formula & space group & system & method & remark & result \\
\hline
the gas-phase protolysis RhCl3 + HCOOH → Rh(HCOO)Cl2 + HCl & - & - & r²SCAN-D4//ωB97X-D3(BJ) & the same calculation in ωB97M-V missed its lab check on activation energies; a ground state's spin is unsure & enthalpy barrier at 298 K with respect to the free reactants on the triplet potential energy surface -41.6 kJ/mol \\
bare Ru(0001) & - & reaction Hf(OtBu)4 → Hf(OtBu)3* + OtBu* (Hf(OtBu)4 = tetrakis(tert-butoxo)hafnium) at a full inhibitor layer of bis(dimethylamino)dimethylsilane (bound by SiMe2(NMe2)2 → SiC6H17N2* + ½ H2; 1.9 per nm²), 1.57 nm² cell, gas at 10 Pa & transition-state theory on rev-vdW-DF2//r²SCAN+rVV10 & not checked against measurements; from a constrained structure, not a true saddle; the final products' energy is unknown; the inhibitors move aside, over an unknown barrier; with estimated vibrations & log10(r_net / s⁻¹) per site at 150 °C, competing reactions neglected -47.9; log10(r_net / s⁻¹) per site at 250 °C, competing reactions neglected -39.8; log10(r_net / s⁻¹) per site at 350 °C, competing reactions neglected -34.2 \\
substrate-free 1L 2H-WS₂ with one Y adatom & - & - & DFT-HSE06 & the same atoms are lower as another defect; such values missed their lab check & (+/0) level relative to the valence band maximum 1.60 eV; (+/0) level's depth below the conduction band minimum 0.76 eV; defect level ε(+1/0) with respect to the vacuum level -4.52 eV; (0/−) level relative to the valence band maximum 2.68 eV; (0/−) level's depth below the conduction band minimum -0.32 eV; defect level ε(0/-1) with respect to the vacuum level -3.43 eV \\
Y–In pair (neutral atoms, isolated) & - & lowest electronic state found, head-on collision, by centre-of-mass energy & scalar-relativistic PBE0 & not checked against measurements & classical turning point at 1 eV 2.265 angstrom; classical turning point at 3 eV 2.096 angstrom; classical turning point at 10 eV 1.814 angstrom; classical turning point at 30 eV 1.520 angstrom; classical turning point at 100 eV 1.198 angstrom; classical turning point at 300 eV 0.934 angstrom \\
non-crystalline In-Zn oxide of metal composition In:Zn = 5:1 & - & In atom (with a share of the trapped electrons; neighbours O at 2.09, 2.10 and 2.13 Å; nearest metal Zn at 2.59 Å; 1.66 Å from the defect) at an O vacancy (charge 0; the missing O was bonded to 1 In and 2 Zn; nearest metals In at 1.7 Å, Zn at 1.7 Å, Zn at 2.6 Å, In at 3.5 Å and In at 3.6 Å) & LAK on r²SCAN geometries & such values missed their lab check, which had only other elements; a learned potential made the glass & ¹¹⁵In quadrupolar coupling constant C_Q -345 MHz; electric field gradient asymmetry parameter 0.30 \\
tetragonal P42/nmc ZrO₂ with Y substituting 6.25% of the cation sites and charge-compensating vacancies on 1.56% of the O sites & - & stress-free, one quasi-random Zr30Y2O63 cell & DFT-r2SCAN & - & min(a_pc, b_pc, c_pc) 5.108 angstrom; pseudocubic lattice parameter b_pc, with a_pc ≤ b_pc ≤ c_pc 5.114 angstrom; pseudocubic long-axis length 5.206 angstrom \\
a single Ru adatom on bare α-MoO3(010) & - & unreacted with the surface & r²SCAN+rVV10 & this method missed its lab check & energy required to remove the adatom from the surface to vacuum as a free atom 3.79 eV \\
gaseous SbCl2(NCO) & - & - & PBE0-D3(BJ) & - & R(Sb-Cl), central atom-ligand 2.341 angstrom; R(Sb-N), central atom-ligand 2.011 angstrom; central Sb atomic charge from intrinsic atomic orbitals 1.18 e; central-atom Sb charge from Bader charge analysis 1.70 e \\
hydroxylated monoclinic HfO₂(1̄11) with 2.3 terminal and 2.3 bridging OH/nm² & - & reaction O-Hf(NEtMe)3* → O-HfH(NEtMe)2* + MeN=CHMe (β-hydride elimination; following O-H* + Hf(NEtMe)4 → O-Hf(NEtMe)3* + HNEtMe; the grafted Hf is bonded to two O of the surface), 1.31 nm² cell & r²SCAN+rVV10 & - & zero-point correction to the activation barrier -0.16 eV; zero-point energy correction to the reaction energy to the separated products -0.17 eV \\
amorphous In-Ga-Zn oxide (In:Ga:Zn = 5:1:6) & - & O atom (neighbours Ga at 1.96 Å (which has 4 O), Zn at 2.00 Å (4 O), In at 2.23 Å (6 O); H at 1.94 Å; 1.94 Å from the defect) with the most spin in its sphere at interstitial H (charge 0; as H on metal; nearest metals Ga at 1.8 Å, Zn at 2.6 Å, Zn at 2.7 Å, Ga at 2.7 Å and In at 3.1 Å) & DFT-r2SCAN & a learned potential made the glass; this form is never the stable one in HSE06 & s-channel spin population in the atom's projector augmented-wave sphere 0.011 electrons; p-projected spin density integrated over the atomic PAW sphere 0.292 electrons \\
Mo(CH2CHCH2)Cp(CO)2 adsorbed on Mo(110) precovered with 1.7 CH2CHCH2 per nm² & - & 1.75 nm² cell & RPBE//rev-vdW-DF2 & the same calculation in rev-vdW-DF2 missed its lab check on clean surfaces; an adsorbed state may be short-lived; it may split as it lands & adsorption energy relative to that on the clean surface (positive = destabilized) 0.60 eV \\
a-Al₂O₃ with an OH site density of 7.2 sites/nm² & - & bis(ethylcyclopentadienyl)ruthenium adsorbed on a full inhibitor layer of butylphosphonic acid (bound by BuPO3H2 + OH* → PC4H10O3* + H2O; 5.4 per nm²), 1.11 nm² cell, gas at 10 Pa & transition-state theory on optB88-vdW//r²SCAN+rVV10 & not checked against measurements; one patch of a glass that a learned potential made; the reference layer relaxed to a lower form; the slab has a lower form; with estimated vibrations & log₁₀ of the equilibrium fractional surface coverage of the undissociated molecule at 250 °C, reactions excluded -5.7 \\
hcp Mg & P63/mmc & averaged over orientations, single crystal with fully diffuse surfaces & RPBE + a Boltzmann size-effect model & not checked against measurements & square-wire resistivity at 295 K and 5 nm linewidth 22.9 μΩ-cm; square-wire resistivity at 295 K and 10 nm linewidth 13.6 μΩ-cm; square-wire resistivity at 295 K and 20 nm linewidth 8.79 μΩ-cm; square-wire resistivity at 295 K and 50 nm linewidth 5.85 μΩ-cm \\
hexagonal GaN & - & Ga–P complex (Gaᵢ–P(N)), charge +1 & DFT-r2SCAN & - & Bader charge of one Ga atom 3.0 Å from the defect center 1.33 e; Bader charge of one Ga atom 3.1 Å from the defect center 1.59 e; Bader charge of one Ga atom 3.2 Å from the defect center 1.57 e; Bader charge of one N atom 3.2 Å from the defect center -1.59 e; Bader charge of one Ga atom 3.4 Å from the defect center 1.47 e; Bader charge of one N atom 3.7 Å from the defect center -1.60 e \\
α-AlF₃ (011̄2) surface with one additional AlF₃ unit on it & - & reaction Al* + 3 F* + Zn(C2H5)2(g) → AlF2(C2H5)(g) + ZnF(C2H5)(g) at the added Al atom (originally bonded to 5 F), 1.92 nm² cell & r²SCAN+rVV10 & this method missed its lab check on which materials etch & overall reaction energy, normalised to the number of atoms removed 4.06 eV \\
BN & F-43m & interstitial Ni, charge +2, 2 unpaired electrons, no free-carrier scattering, 1e20 defects/cm³ & PBEsol (partly with r²SCAN force constants) + T-matrix and Boltzmann transport & the same calculation in r2SCAN missed its lab check on dopants that give free carriers; the defect's scattering is probably a little low; leaves out scattering by the defect's spin or reorientation; rough, as a distortion around the defect is nearly unstable & lattice thermal conductivity at 300 K with defect scattering from force-constant changes only (defect mass neglected) 297 W/mK \\